Crystal	System	Theory	Remark	Result
α-cristobalite SiO2(101) at a hydroxyl coverage of 4.9 nm⁻² (one OH per silanol Si)	reaction Zr-O-H* + Zr(NMe2)4 → Zr-O-Zr(NMe2)3* + HNMe2 (next cycle's ligand exchange; following O-H* + ZrCl4 → O-ZrCl3* + HCl and then O-ZrCl3* + H2O → O-ZrCl2(OH)* + HCl and then O-ZrCl2(OH)* + H2O → O-ZrCl(OH)2* + HCl and then O-ZrCl(OH)2* + H2O → O-Zr(OH)3* + HCl; the grafted Zr is bonded to one O and one OH of the surface), 1.63 nm² cell	r2SCAN+rVV10	this method missed its lab check on barriers	activation barrier (from the adsorbed state) 0.14 eV; transition-state energy (relative to the separated reactants) -2.02 eV; reverse barrier (from the adsorbed products) 1.01 eV; overall barrier (largest rise from any state to a later one, desorption included) 1.39 eV
Si(100)-(2×1):H, one H per surface dimer atom	reaction Si-H* + Cu(dmap)2 → Si-Cu(dmap)* + Hdmap (ligand exchange on a hydrogen-ended surface; dmap = 1-dimethylamino-2-propoxo), 1.18 nm² cell	RPBE//r2SCAN+rVV10	not checked against measurements; a lower path may exist; crowded by its periodic images; the saddle may be that of another motion	activation barrier (from the adsorbed state) 0.75 eV; transition-state energy (relative to the separated reactants) 1.24 eV; reverse barrier (from the adsorbed products) 0.23 eV
α-PdCl2(110) surface	ligand transfer Cl* + Hacac → acac* + HCl, which hands acac to a top Pd atom (originally bonded to 4 Cl), 1.55 nm² cell	RPBE//r2SCAN+rVV10	r2SCAN+rVV10 missed its lab check on barriers; a lower path may exist; the saddle may be that of another motion	activation barrier (from the adsorbed state) 1.66 eV; transition-state energy (relative to the separated reactants) 2.02 eV; reverse barrier (from an intermediate) 0.13 eV
(2×1)-reconstructed Si0.5Ge0.5(100) surface with each dimer atom terminated by one chlorine atom	etch step (*Si)SiCl3 → *SiCl + SiCl2(g) (SiCl2 leaving; once the site has reacted with 2 Cl2), at the Si that starts bonded to Cl at 2.05, Cl at 2.05, Cl at 2.06 and Si at 2.46 Å, whose 2.06 Å bond breaks, whose 2.46 Å bond breaks, 1.22 nm² cell	HSE06-D3(BJ)//r2SCAN+rVV10 with a ωB97M-V cluster correction	r2SCAN+rVV10 missed its lab check on barriers; includes the strain of a crowded layer; one random arrangement of the alloy	activation barrier 0.77 eV; overall barrier (largest rise from any state to a later one, desorption included) 0.90 eV
GeSe2 in the amorphous state	reaction Ge-Se + HBr → Ge-Br + H-Se of one molecule with one Ge-Se bond, at the bond with the lowest transition state found	r2SCAN+rVV10	barely checked against measurements; a learned potential made the glass; probably about 0.2 eV too low, to judge by coupled cluster on molecules	activation barrier (from the molecule's lowest state beside the bond) 0.59 eV
OH-terminated amorphous Ta2O5 (4.7 OH/nm²)	reaction O-H* + O-Ta(NtBu)(NEt2)2* → (O)2Ta(NtBu)(NEt2)* + HNEt2 (later ligand exchange; following O-H* + Ta(NtBu)(NEt2)3 → O-Ta(NtBu)(NEt2)2* + HNEt2; the grafted Ta is bonded to one O of the surface), 1.27 nm² cell	r2SCAN+rVV10	this method missed its lab check on barriers; may be largely strain; one patch of a glass that a learned potential made; other bonds change too; the starting surface has a lower form	activation barrier 0.52 eV; reverse barrier (from the adsorbed products) 0.83 eV; overall barrier (largest rise from any state to a later one, desorption included) 0.64 eV
clean (110) facet of GaAs	etch step (*AsH)(*F)GaF2 → the surface without it + GaF3(g) (GaF3 leaving; once the site has reacted with 3 HF), 1.35 nm² cell	HSE06-D3(BJ)//r2SCAN+rVV10	not checked against measurements; it's only for a move to another site; the saddle may be that of another motion	activation barrier 0.54 eV; reverse barrier (from the adsorbed products) 0.50 eV; overall barrier (largest rise from any state to a later one, desorption included) 1.92 eV
H-terminated Ge(100)-(2×1), one H per dimer atom	etch step Br(g) → Br (on its neighbour Ge), with none of the surface's bonds parted (the first reaction of Br• near the Ge-Ge back bond of (*Ge)GeBr3; once the site has reacted with 2 HBr), 1.28 nm² cell	r2SCAN+rVV10	this method missed its lab check on barriers; a barrierless path may exist; a lower path may exist; another bond may react more easily; its electronic state is in doubt; semilocal DFT tends to lower or remove radicals' barriers; the etchant has already bound at the start; the saddle may be that of another motion	activation barrier (from the start of the path) 0.46 eV